{"compound": "BF3/Ir(211)", "method": "RPBE//rev-vdW-DF2", "remark": "the same calculation in rev-vdW-DF2 missed its lab check", "binding energy to the surface (negative if bound) [eV]": 0.11, "formation energy relative to HF(g), BH3(g) and H2(g) [eV]": -3.68}
{"compound": "perovskite-type SrTiO3 in which barium replaces 1 of the strontium atoms in 4 formula units", "system": "(111) film at 0% biaxial strain, space group Pm, pseudocubic axes a ≤ b ≤ c", "method": "r2SCAN+rVV10", "remark": "not checked against measurements; for one orientation of the dopants; the cell is polar, so this may be a frozen ferroelectric's response; omits the quantum motion that keeps real SrTiO3 non-polar; includes local shifts around the defects", "formal-charge ionic polarization [μC/cm2]": 14.3}